Simulation summary

| Crystal | Space group | System | Theory | Remark | Result |
|---|---|---|---|---|---|
| bixbyite In2O3 | - | indium-site lithium, charge 0, on the In site with 6 O at 2.13 to 2.23 Å, atom: Li with 6 O at 2.10 to 2.24 Å, part of the defect | PBEsol ΔSCF on r2SCAN geometries | such values missed their lab check, which had only other elements | Li 1s core-level binding energy shift relative to substitutional Li on the In site in charge state -2 0.51 eV |
| coincidence interface of Cu(111) with Ta-terminated rock-salt TaN(111) | - | matched at 13:9 surface cells, rotated by 13.9°, TaN strained by -2.3% and -2.3% | RPBE | the same calculation in r2SCAN missed its lab check; an idealized interface; the partner has distorted | work of adhesion, Wad 3.34 J/m² |
| acid dissociation [TaF(OH)5]⁻ ⇌ [TaOF(OH)4]²⁻ + H⁺ in aqueous solution | - | - | ωB97M-V/SMD//B3LYP-D4 with no outer waters and a literature proton hydration energy | this method missed its lab check; the method's mean absolute error on like measurements is 4.1 log units | acid ionization constant (pK_a) at 25 °C 11.3; standard reaction free energy ΔG° at 25 °C 64.7 kJ/mol |
| amorphous-phase AlOF | - | reaction Al* + 3 F* + Si(CH3)3(OCH3)(g) → Al vacancy + AlF2(OCH3)(g) + SiF(CH3)3(g) at a top Al atom (originally bonded to 4 F and 2 O), in a rebuilt form of the surface, 1.39 nm² cell | HSE06-D3(BJ)//r2SCAN+rVV10 | r2SCAN+rVV10 missed its lab check on which materials etch; one site of one small amorphous model | overall energy of reaction per atom etched 5.22 eV |
| melt-quenched amorphous InGaZnO4 (quench rate 3 K/ps) | - | In atom (bonded to 5 O; 3.89 Å from the defect) at an O vacancy holding two H (charge +2; as one H on metal and a hydroxyl; the missing O was bonded to 1 In, 1 Ga and 1 Zn; nearest metals In at 2.0 Å, Ga at 2.0 Å, Zn at 2.5 Å, Zn at 2.9 Å and Ga at 2.9 Å) | HSE06 on r2SCAN geometries | such values missed their lab check, which had only other elements; a learned potential made the glass | QCC C_Q for In-115 259 MHz |
| pristine Cu(111) | - | ordered monolayer of the sulfonic acid C6H6O3S (R-SO3H → RSO3* + ½ H2, R = phenyl), 3.64 molecules per nm², 1 per cell | BEEF-vdW on rev-vdW-DF2 geometries | not checked against measurements | per-molecule reaction energy ΔEr (from the uncoated surface and gaseous reactant, ΔEr < 0 favorable) -0.81 eV; substrate work function before coating 4.98 eV |
| CH3C(C)OH adsorbed on Rh(111) | - | - | rev-vdW-DF2 | - | net charge of the adsorbed species by Bader analysis -0.13 e; ΔΦ (after minus before adsorption) at one adsorbate per 1.01 nm² -0.50 eV; highest harmonic wavenumber of the adsorbate 3303 1/cm |
| gas-phase dissociation ZnCl(iPr-amd) → ZnCl + iPr-amd | - | iPr-amd: N,N'-diisopropylacetamidinato | ωB97M-V//ωB97X-D3(BJ) | not checked against measurements | energy required to break the bond at T = 0 K 3.80 eV |
| bare W(110) surface | - | MoCl5 adsorbed on a full inhibitor layer of ethanol (bound by EtOH → C2H5O* + ½ H2; 6.7 per nm²), 1.48 nm² cell | optB88-vdW//r2SCAN+rVV10 | not checked against measurements; the adsorbed precursor is ionized, so this holds only at about one per cell | molecular E_ads, negative for exothermic adsorption -1.95 eV |
| amorphous In-Ga-Zn oxide (In:Ga:Zn = 3:1:2) | - | In atom (with a share of the trapped electrons; neighbours O at 2.05, 2.08, 2.27, 2.33 and 2.59 Å; nearest metal In at 2.82 Å; 3.59 Å from the defect) at interstitial H (charge -1; as a hydroxyl; nearest metals Zn at 2.2 Å, In at 2.5 Å, In at 2.7 Å, Ga at 3.3 Å and Ga at 3.3 Å) | r²SCAN | a learned potential made the glass; the structure isn't a minimum in HSE06; it may ionize in a larger cell; metals trap two of the electrons, and in HSE06 such forms are almost never as stable as charge +1; includes a lasting rearrangement of the glass | s-electron gain inside the atomic sphere vs. the same atom with no defect 0.07 |
| Si | Fd-3m, No. 227 | (211) cleavage | r²SCAN | this method missed its lab check; may depend on the slab's thickness; the slab may have begun to change phase, so it may depend on the thickness; leaves out plastic flow and lattice trapping | mode I critical stress intensity factor from the Griffith criterion, minimized over crack-front directions 0.73 MPa m^0.5; ideally brittle (Griffith) mode I toughness, maximised over crack front orientation 0.75 MPa m^0.5 |
| α-GeSe | Pnma, No. 62 | germanium-site titanium | r2SCAN+rVV10 | the spin is unsure | no. of unpaired electrons for defect charge +2 0.0; no. of unpaired electrons for defect charge +1 1; no. of unpaired electrons for defect charge 0 2; no. of unpaired electrons for defect charge -2 2; Ti site-projected magnetic moment inside the PAW augmentation sphere, defect charge +1 0.95 μB; Ti site-projected magnetic moment inside the PAW augmentation sphere, defect charge 0 1.47 μB |
| NiSi(010) (clean surface, Pnma indexing, b = shortest axis) | - | As atom (in AsH; bonded to H, and to Si and 2 Ni of the surface) of reacted AsH3 (split into AsH (on Ni and Si) and 2 × H (on Si)), coverage 0.89 per nm² | PBEsol ΔSCF on r2SCAN+rVV10 geometries | not checked against measurements; the thin slab distorts; the surface is metastable, as it has a lower form; other products may be lower | ΔEB(As 3d5/2) relative to As bound to 3 H in AsH3(g), with the adsorbate-free work function φ added to the Fermi-referenced EB -3.15 eV |
| Pd2 Ta1 | Immm, No. 71 | averaged over orientations, single crystal with fully diffuse surfaces | r2SCAN + a Boltzmann size-effect model | not checked against measurements; its bulk resistivity comes from a calculation that missed its lab check | 295 K resistivity of a square nanowire, 5 nm × 5 nm cross-section 45.4 uOhm cm; 295 K resistivity of a square nanowire, 10 nm × 10 nm cross-section 32.0 uOhm cm; 295 K resistivity of a square nanowire, 20 nm × 20 nm cross-section 25.1 uOhm cm; 295 K resistivity of a square nanowire, 50 nm × 50 nm cross-section 20.9 uOhm cm |
| Ga2O3 (amorphous) | - | O atom (bonded to 3 Ga; 3.33 Å from the defect) at interstitial H (charge -1; as a hydroxyl; nearest metals Ga at 2.6 Å, Ga at 2.6 Å, Ga at 2.8 Å, Ga at 2.8 Å and Ga at 2.9 Å) | r²SCAN | not checked against measurements; a learned potential made the glass; metals trap two of the electrons, and in HSE06 such forms are almost never as stable as charge +1; without the cell's charged background, about 0.2 eV higher per unit of positive charge; with the core hole its sign may differ | initial-state O 1s core-level shift (CLS) from the mean O binding energy in the defect-free film -0.46 eV; initial-state oxygen 1s core-electron binding energy minus that of the same atom without the defect 0.01 eV |
| the gas-phase oxidative addition W(CO)5 + H2O → WH(OH)(CO)5 | - | - | ωB97M-V//ωB97X-D3(BJ) | this method missed its lab check on transition metals' reaction enthalpies | enthalpy of reaction at 298 K -32.9 kJ/mol; Gibbs free energy of reaction at 100 °C and 1 bar 16.3 kJ/mol; Gibbs free energy of reaction at 200 °C and 1 bar 29.3 kJ/mol; Gibbs free energy of reaction at 300 °C and 1 bar 42.1 kJ/mol; Gibbs free energy of reaction at 400 °C and 1 bar 54.7 kJ/mol |